DFT results

| Compound | System | Method | Remark | Initial-state O 1s binding energy relative to the average for oxygen in the defect-free film [eV] | ΔE_B(O 1s, initial state) with respect to the same site in the defect-free cell [eV] |
|---|---|---|---|---|---|
| amorphous GaZnO_x (Ga/Zn = 1/2) | O atom (bonded to 1 Ga and 2 Zn; to 1 Ga and 3 Zn without the defect; 2.66 Å from the defect) at an O vacancy (charge +2; the missing O was bonded to 4 Zn; nearest metals Zn at 2.4 Å, Zn at 2.5 Å, Zn at 2.7 Å, Zn at 2.8 Å and Zn at 3.2 Å) | r²SCAN | not checked against measurements; a learned potential made the glass; without the cell's charged background, about 0.2 eV higher per unit of positive charge; with the core hole its sign may differ | 0.06 | 0.02 |
| amorphous InZnO_x (In/Zn = 1/3) | O atom (of a hydroxyl; neighbours Zn at 1.99 Å (which has 4 O), Zn at 1.99 Å (3 O), Zn at 2.25 Å (4 O); H at 0.993 Å; 0.99 Å from the defect) at an O vacancy holding two H (charge +2; as one H on metal and a hydroxyl; the missing O was bonded to 4 Zn; nearest metals Zn at 1.9 Å, Zn at 1.9 Å, Zn at 2.1 Å, Zn at 3.2 Å and Zn at 3.4 Å) | r²SCAN | not checked against measurements; a learned potential made the glass; without the cell's charged background, about 0.2 eV higher per unit of positive charge; with the core hole its sign may differ | 1.26 | 1.43 |
| amorphous In-Ga-Zn oxide (In:Ga:Zn = 3:1:1) | O atom (bonded to 2 In and 2 Zn; 2.95 Å from the defect) at an O vacancy (charge +2; the missing O was bonded to 3 In and 1 Zn; nearest metals In at 2.2 Å, In at 2.4 Å, Zn at 2.7 Å, In at 2.7 Å and Zn at 2.9 Å) | r²SCAN | not checked against measurements; a learned potential made the glass; without the cell's charged background, about 0.2 eV higher per unit of positive charge; with the core hole its sign may differ | 0.06 | 0.14 |
| low-density amorphous structure of InGaZnO4 at 4.75 grams per cubic centimetre | O atom (bonded to 2 In and 1 Ga; 3.83 Å from the defect) at an O vacancy holding one H (charge -1; as H on metal; the missing O was bonded to 3 In; nearest metals In at 1.7 Å, In at 1.7 Å, In at 2.2 Å, Zn at 3.1 Å and Zn at 3.3 Å) | r²SCAN | not checked against measurements; a learned potential made the glass; it may ionize in a larger cell; metals trap two of the electrons, and in HSE06 such forms are almost never as stable as charge +1; without the cell's charged background, about 0.2 eV higher per unit of positive charge; with the core hole its sign may differ | -0.33 | 0.11 |
| amorphous GaZnO_x (Ga/Zn = 1/5) | O atom (bonded to 1 Ga and 3 Zn; 3.70 Å from the defect) at interstitial H (charge +1; as a hydroxyl; nearest metals Zn at 2.4 Å, Zn at 2.5 Å, Zn at 2.5 Å, Zn at 2.6 Å and Zn at 2.8 Å) | r²SCAN | not checked against measurements; a learned potential made the glass; includes a lasting rearrangement of the glass; without the cell's charged background, about 0.2 eV higher per unit of positive charge; with the core hole its sign may differ | 0.26 | 0.04 |
| amorphous phase of In-Ga-Zn-O with 2:3:1 cation stoichiometry | O atom (bonded to 3 Ga; 3.55 Å from the defect) at an O vacancy holding one H (charge -1; as H on metal; the missing O was bonded to 1 In, 1 Ga and 1 Zn; nearest metals In at 1.8 Å, Zn at 2.1 Å, Ga at 2.3 Å, In at 3.2 Å and In at 3.3 Å) | r²SCAN | not checked against measurements; a learned potential made the glass; it may ionize in a larger cell; metals trap two of the electrons, and in HSE06 such forms are almost never as stable as charge +1; includes a lasting rearrangement of the glass; without the cell's charged background, about 0.2 eV higher per unit of positive charge; with the core hole its sign may differ | 0.41 | -0.11 |
| amorphous Ga2O3 | O atom (bonded to 3 Ga; 3.25 Å from the defect) at an O vacancy with one H 2.3 Å away (charge -1; as H on metal; the missing O was bonded to 3 Ga; the metals nearest to the vacant site are Ga at 1.0 Å, Ga at 1.7 Å, Ga at 3.0 Å, Ga at 3.5 Å and Ga at 3.6 Å) | r²SCAN | not checked against measurements; a learned potential made the glass; metals trap two of the electrons; includes a lasting rearrangement of the glass; without the cell's charged background, about 0.2 eV higher per unit of positive charge; with the core hole its sign may differ | 0.08 | 0.10 |
| amorphous InGaO_x (In/Ga = 2/1) | O atom (bonded to 2 In and 1 Ga; 3.02 Å from the defect) at interstitial H (charge +1; as a hydroxyl; nearest metals Ga at 2.6 Å, In at 2.7 Å, In at 2.8 Å, In at 2.8 Å and Ga at 3.1 Å) | r²SCAN | not checked against measurements; a learned potential made the glass; without the cell's charged background, about 0.2 eV higher per unit of positive charge; with the core hole its sign may differ | -0.01 | 0.04 |
| amorphous Ga-Zn oxide (Ga:Zn = 2:1) | O atom (bonded to 3 Ga; 2.20 Å from the defect) at an O vacancy holding two H (charge +2; as one H on metal and a hydroxyl; the missing O was bonded to 2 Ga and 1 Zn; nearest metals Zn at 1.7 Å, Ga at 1.8 Å, Ga at 3.1 Å, Ga at 3.3 Å and Ga at 3.3 Å) | r²SCAN | not checked against measurements; a learned potential made the glass; includes a lasting rearrangement of the glass; without the cell's charged background, about 0.2 eV higher per unit of positive charge; with the core hole its sign may differ | 0.60 | 0.27 |
| amorphous GaZnO_x (Ga/Zn = 5/1) | O atom (bonded to 2 Ga and 1 Zn; 3.10 Å from the defect) at interstitial H (charge -1; as H on metal; nearest metals Ga at 1.6 Å, Zn at 2.2 Å, Zn at 2.8 Å, Ga at 2.9 Å and Ga at 3.0 Å) | r²SCAN | not checked against measurements; a learned potential made the glass; usually not the lowest form at this charge; without the cell's charged background, about 0.2 eV higher per unit of positive charge; with the core hole its sign may differ | 0.08 | 0.11 |
| amorphous InZnO_x (In/Zn = 1/2) | O atom (bonded to 4 Zn; to 1 In and 4 Zn without the defect; 3.77 Å from the defect) at an O vacancy holding two H (charge 0; as two H on metals; the missing O was bonded to 1 In and 3 Zn; nearest metals Zn at 1.9 Å, Zn at 2.0 Å, In at 2.1 Å, Zn at 2.7 Å and Zn at 2.9 Å) | r²SCAN | not checked against measurements; a learned potential made the glass; with the core hole its sign may differ | 0.29 | -0.21 |
| amorphous In-Ga-Zn oxide (In:Ga:Zn = 3:2:1) | O atom (bonded to 4 In; 3.17 Å from the defect) at interstitial H (charge -1; as H on metal; nearest metals In at 1.8 Å, In at 2.2 Å, Ga at 3.0 Å, Zn at 3.6 Å and In at 3.7 Å) | r²SCAN | not checked against measurements; a learned potential made the glass; usually not the lowest form at this charge; includes a lasting rearrangement of the glass; without the cell's charged background, about 0.2 eV higher per unit of positive charge; with the core hole its sign may differ | 0.29 | 0.01 |
| amorphous In-Zn oxide (In:Zn = 1:5) | O atom (bonded to 4 Zn; to 1 In and 3 Zn without the defect; 2.85 Å from the defect) at interstitial H (charge -1; as a hydroxyl; nearest metals Zn at 2.4 Å, Zn at 2.4 Å, Zn at 2.7 Å, Zn at 2.7 Å and Zn at 3.0 Å) | r²SCAN | not checked against measurements; a learned potential made the glass; it may ionize in a larger cell; metals trap two of the electrons, and in HSE06 such forms are almost never as stable as charge +1; includes a lasting rearrangement of the glass; without the cell's charged background, about 0.2 eV higher per unit of positive charge; with the core hole its sign may differ | -0.20 | -0.19 |
| amorphous InGaO_x (In/Ga = 1/5) | O atom (bonded to 1 In and 2 Ga; 3.55 Å from the defect) at interstitial H (charge +1; as a hydroxyl; nearest metals Ga at 2.5 Å, In at 2.6 Å, Ga at 2.6 Å, Ga at 2.7 Å and In at 2.8 Å) | r²SCAN | not checked against measurements; a learned potential made the glass; without the cell's charged background, about 0.2 eV higher per unit of positive charge; with the core hole its sign may differ | -0.34 | 0.00 |
| amorphous phase of In-Ga-Zn-O with 2:1:1 cation stoichiometry | O atom (bonded to 3 In and 1 Ga; 2.63 Å from the defect) at an O vacancy (charge +2; the missing O was bonded to 3 In and 1 Ga; nearest metals In at 2.2 Å, In at 2.3 Å, Ga at 2.4 Å, In at 2.5 Å and In at 3.3 Å) | r²SCAN | not checked against measurements; a learned potential made the glass; without the cell's charged background, about 0.2 eV higher per unit of positive charge; with the core hole its sign may differ | 1.29 | 0.69 |
| amorphous InGaO_x (In/Ga = 3/1) | O atom (bonded to 3 In and 1 Ga; 2.65 Å from the defect) at an O vacancy (charge +2; the missing O was bonded to 2 In and 2 Ga; nearest metals Ga at 2.0 Å, Ga at 2.1 Å, In at 2.6 Å, In at 2.7 Å and In at 3.6 Å) | r²SCAN | not checked against measurements; a learned potential made the glass; without the cell's charged background, about 0.2 eV higher per unit of positive charge; with the core hole its sign may differ | 0.70 | 0.15 |
| amorphous form of In2O3 | O atom (bonded to 3 In; to 4 In without the defect; 3.47 Å from the defect) at interstitial H (charge +1; as a hydroxyl; nearest metals In at 2.6 Å, In at 2.7 Å, In at 3.1 Å, In at 3.3 Å and In at 3.4 Å) | r²SCAN | not checked against measurements; a learned potential made the glass; includes a lasting rearrangement of the glass; without the cell's charged background, about 0.2 eV higher per unit of positive charge; with the core hole its sign may differ | -0.40 | -0.15 |
| amorphous In-Ga-Zn oxide (In:Ga:Zn = 1:4:1) | O atom (bonded to 1 In and 2 Ga; 2.87 Å from the defect) at an O vacancy holding two H (charge 0; as two H on metals; the missing O was bonded to 3 Ga; nearest metals Ga at 2.1 Å, Ga at 2.3 Å, Ga at 2.9 Å, Zn at 3.0 Å and Ga at 3.2 Å) | r²SCAN | not checked against measurements; a learned potential made the glass; includes a lasting rearrangement of the glass; with the core hole its sign may differ | -0.12 | -0.01 |
| amorphous InGaO_x (In/Ga = 1/1) | O atom (bonded to 3 In; 3.41 Å from the defect) at an O vacancy holding one H (charge +1; as H on metal; the missing O was bonded to 1 In and 2 Ga; nearest metals Ga at 1.9 Å, Ga at 1.9 Å, In at 2.4 Å, In at 3.4 Å and Ga at 3.5 Å) | r²SCAN | not checked against measurements; a learned potential made the glass; without the cell's charged background, about 0.2 eV higher per unit of positive charge; with the core hole its sign may differ | -0.02 | 0.05 |
| amorphous In-Ga oxide (In:Ga = 1:2) | O atom (bonded to 3 In; 2.98 Å from the defect) at interstitial H (charge -1; as a hydroxyl; nearest metals In at 2.5 Å, In at 2.5 Å, In at 2.5 Å, Ga at 2.9 Å and Ga at 3.1 Å) | r²SCAN | not checked against measurements; a learned potential made the glass; metals trap two of the electrons, and in HSE06 such forms are almost never as stable as charge +1; includes a lasting rearrangement of the glass; without the cell's charged background, about 0.2 eV higher per unit of positive charge; with the core hole its sign may differ | 0.05 | 0.09 |